α-V2O5, -3.6% equibiaxial strain in (001), other strain components zero by PBEsol (remark: doubtful) => hole effective mass (harmonic mean over directions) 2.082 m_e
Zr2SrBaO6 (Amm2), +4.5% equibiaxial strain in (001), other strain components zero by PBEsol (remark: doubtful) => hole effective mass (harmonic mean over directions) 1.553 m_e
AlGaIn2O6 (P-6m2), -2.25% biaxial strain parallel to (0001) by WC (remark: doubtful) => hole effective mass (harmonic mean over directions) 2.068 m_e
SnGeSi2O8 (P1), -1.2% biaxial strain parallel to (001) by PW91 => hole effective mass (harmonic mean over directions) 3.052 m_e
YAgCs2Cl6 (Fm-3m), same cell size and shape as Cs2NaYCl6 by PBEsol => hole effective mass (harmonic mean over directions) 0.864 m_e
SnZr2O6 (C2) by LDA (remark: doubtful) => hole effective mass (harmonic mean over directions) 4.667 m_e
Zn3Mg3S5Se (P3m1), uniaxial strain ε = -2.25% along [11-20] by PBE => hole effective mass (harmonic mean over directions) 0.439 m_e, ΔE vs. the undeformed cell 2.589 meV per atom, uniaxial normal stress (compression negative) -1.607 GPa
HfGeSi4N8 (Pm) by PBEsol => hole effective mass (harmonic mean over directions) 1.246 m_e, Voigt–Reuss–Hill shear modulus 39.38 GPa, Young's modulus E in the Hill approximation 110.8 GPa, Poisson's ratio (Hill) 0.407, longitudinal acoustic velocity (polycrystalline average) 7.236 km s⁻¹
In2GaAl3N6 (P3m1), at 2.5 GPa by PBE => hole effective mass (harmonic mean over directions) 0.669 m_e
NbCuO3 (R-3c) by LDA (VWN) (remark: doubtful) => hole effective mass (harmonic mean over directions) 2.010 m_e
CSi3O8 (P3m1) by r2SCAN (remark: doubtful) => hole effective mass (harmonic mean over directions) 1.341 m_e
AgLiTaNbO6 (R3) by mBJ (remark: doubtful) => hole effective mass (harmonic mean over directions) 2.356 m_e
HgBa2O3 (C2/c) by PBEsol (remark: doubtful) => hole effective mass (harmonic mean over directions) 2.077 m_e
B3NAs2 (Imm2) by GFN1-xTB (tight binding) => hole effective mass (harmonic mean over directions) 0.264 m_e
SnGe3S4 (Pm) by LDA => hole effective mass (harmonic mean over directions) 0.431 m_e
GeSi5N8 (Pm), -1.5% biaxial strain parallel to (001) by PBE => hole effective mass (harmonic mean over directions) 1.196 m_e, ΔE vs. the undeformed cell 6.818 meV per atom, half-trace of the in-plane stress tensor (compression negative) -6.690 GPa